As measured, Fe2O3 (γ) has a saturation moment per atom of 0.46 μB (0 K).
Q: What does DFT (r2SCAN) give for Fe2O3 (space group R-3c)?
A: The magnetic moment per atom is 1.32 μ_B/atom.

Q: What does hybrid DFT (HSE06) give for MnCu4In (space group P63mc)?
A: The magnetic moment per atom is 0.75 μ_B/atom.

Task: estimate the vdW-DF-cx result for the (110) surface of ZrRuFeSn (space group F-43m) (11.1 Å film).
Answer: magnetic moment per atom 0.17 μ_B/atom

Q: What does hybrid DFT (HSE06) give for FeCo5Pd2 (space group P3m1, no. 156) (remark: doubtful: the cells may be in different spin or electronic states, so their differences needn't come from the stated change)?
A: The magnetic moment per atom is 1.64 μ_B/atom.

Experiment gives Co2MnGa (Fm-3m) a saturation moment per atom of 1.01 μB (L21, spontaneous magnetisation at 4.2 or 5 K).
Q: What does rSCAN give for Heusler Co2MnGa (space group Fm-3m)?
A: The magnetic moment per atom is 1.09 μ_B/atom.

Q: What does hybrid DFT (HSE06) give for the double perovskite La2FeCoO6(11-20) surface (space group R-3, no. 148) (8.2 Å slab)?
A: The magnetic moment per atom is 0.63 μ_B/atom.

Task: estimate the PBEsol+SOC result for GdIn (space group R-3m, no. 166).
Answer: magnetic moment per atom 3.55 μ_B/atom

Q: What does DFT (r2SCAN) give for ferric vanadate-IV (remark: not the ground state)?
A: The magnetic moment per atom is 0.83 μ_B/atom.

Q: What does DFT (r2SCAN) give for the MnFe3CoNi(1 1 0) surface (space group P4mm, no. 99) (6.9 Å slab)?
A: The magnetic moment per atom is 2.46 μ_B/atom.

Task: estimate the DFT (LDA) result for the Co2Pt2NiAl(1 1 0) surface (space group P4mm, no. 99) (7.6 Å slab).
Answer: magnetic moment per atom 0.62 μ_B/atom

Q: What does DFT (r2SCAN) give for the TlCrOsO6(11-20) surface (space group P312, no. 149) (7.6 Å slab)?
A: The magnetic moment per atom is 0.11 μ_B/atom.

Task: estimate the hybrid DFT (HSE06) result for TbPo (space group Fm-3m, no. 225).
Answer: magnetic moment per atom 3.13 μ_B/atom

Task: estimate the DFT-PBEsol result for Co11NiZn4C2 (space group I4mm, no. 107).
Answer: magnetic moment per atom 0.60 μ_B/atom

Task: estimate the DFT-PBEsol result for the (1 0 0) face of perovskite calcium ferrate(IV) (space group Pnma, no. 62) (5.3 Å slab).
Answer: magnetic moment per atom 0.80 μ_B/atom

Q: What does DFT (r2SCAN) give for the (110) surface of TiAu2Al (space group P4/mmm) (4.3 Å film)?
A: The magnetic moment per atom is 0.32 μ_B/atom.

Task: estimate the DFT-PBEsol result for the ZrWCoSi2(1 0 0) surface (space group I-4m2, no. 119) (7.5 Å slab).
Answer: magnetic moment per atom 0.05 μ_B/atom

Task: estimate the DFT (r2SCAN) result for Sr2La2CoTe2O12 (space group R-3, no. 148) (remark: doubtful: two programs disagree under PBEsol).
Answer: magnetic moment per atom 0.16 μ_B/atom

Q: What does DFT-PBEsol give for the NdZnAsO(1 0 0) surface (space group P4/nmm, no. 129) (4.0 Å slab)?
A: The magnetic moment per atom is 0.77 μ_B/atom.

Q: What does r2SCAN+rVV10 give for TaMn4Al3 (space group P4/mmm, no. 123)?
A: The magnetic moment per atom is 1.38 μ_B/atom.

Task: estimate the SCAN+rVV10 result for CeCd3 (space group I4/mmm, no. 139).
Answer: magnetic moment per atom 0.28 μ_B/atom

Task: estimate the DFT-PBEsol result for a (010) film of calcium magnesium oxide (≈9 Å thick, Mg → Cu substitution at the outermost Mg sites).
Answer: magnetic moment per atom 0.12 μ_B/atom

Task: estimate the hybrid DFT (HSE06) result for the Co8N(1 1 1) surface (space group Fm-3m, no. 225) (8.2 Å slab) (remark: doubtful: the cells may be in different spin or electronic states, so their differences needn't come from the stated change).
Answer: magnetic moment per atom 1.67 μ_B/atom

Task: estimate the hybrid DFT (HSE06) result for the Ti4NiZn(1 1 0) surface (space group P4/mmm, no. 123) (8.4 Å slab) (remark: doubtful: the cells may be in different spin or electronic states, so their differences needn't come from the stated change).
Answer: magnetic moment per atom 0.44 μ_B/atom

Q: What does HLE16 give for the (11-20) surface of RbGeVCl6 (space group P312) (6.5 Å film)?
A: The magnetic moment per atom is 0.22 μ_B/atom.